When the reaction O-H* + VCl4 → O-VCl3* + HCl (first ligand exchange) on hydroxylated monoclinic HfO2(-111), with 2.3 terminal OH and 2.3 bridging OH per nm² (1.31 nm² cell) is calculated with rev-vdW-DF2//r2SCAN+rVV10 (remark: r2SCAN+rVV10 missed its lab check on barriers; a higher saddle may lie on the way; a lower path may exist; no saddle was found; other bonds change too; the path ends above the lowest product, and the step's own rise may be far lower), the energetic span of the reaction path, desorption included (largest rise from any state to a later one) is 1.75 eV.